First-principles data

[HSE06 on r2SCAN geometries] a-In–Ga–Zn–O with cation ratio In:Ga:Zn = 3:1:2, O atom (bonded to 2 In and 1 Zn at 2.00 to 2.18 Å), defect-free, quenched sample 5 (remark: such values missed their lab check; a learned potential made the glass): ¹⁷O C_Q = 4.74 MHz
[DFT-r2SCAN] amorphous oxide of In and Ga in the atomic ratio 2:1, O atom (bonded to 2 In and 1 Ga; 3.33 Å from the defect) (the higher in coupling of 2 such) at an O vacancy holding two H (charge +2; as one H on metal and a hydroxyl; the missing O was bonded to 3 In and 1 Ga; nearest metals In at 2.1 Å, Ga at 2.1 Å, In at 2.4 Å, In at 2.6 Å and In at 3.3 Å) (remark: such values missed their lab check; a learned potential made the glass): ¹⁷O C_Q = 5.50 MHz, quadrupolar asymmetry = 0.26